DFT results

Compound  System  Functional  Remark  Average Br–Ti ICOHP of added Br bonded to 2 Ti [eV]  ⟨ICOBI⟩(Br–Ti), added Br, CN_Ti = 2
initially clean anatase TiO2(101) after substitution of 3.4 O atoms per nm², each by 2 Br  A = 1.16 nm² per surface cell  r2SCAN+rVV10  from a provisional projection  -2.69  0.54